DFT results

InGaZnO₄ (amorphous, low density, 4.75 g/cm³), O atom (bonded to 2 In and 2 Zn; 3.27 Å from the defect) at interstitial H (charge -1; as H on metal; nearest metals In at 1.9 Å, In at 1.9 Å, Ga at 3.2 Å, Ga at 3.2 Å and Zn at 3.3 Å); r2SCAN (remark: such values missed their lab check; a learned potential made the glass; usually not the lowest form at this charge; includes a lasting rearrangement of the glass); ¹⁷O QCC (C_Q) 4.15 MHz; asymmetry ηQ of the quadrupole coupling tensor 0.34
amorphous In-Ga-Zn oxide (In:Ga:Zn = 3:1:1), O atom (bonded to 3 In; 3.23 Å from the defect) at an O vacancy holding one H (charge -1; as H on metal; the missing O was bonded to 3 In and 1 Ga; nearest metals Ga at 1.7 Å, In at 2.4 Å, In at 2.6 Å, In at 2.9 Å and In at 3.4 Å); LAK on r²SCAN geometries (remark: such values missed their lab check; a learned potential made the glass; it may ionize in a larger cell; metals trap two of the electrons, and in HSE06 such forms are almost never as stable as charge +1; includes a lasting rearrangement of the glass); ¹⁷O QCC (C_Q) 4.46 MHz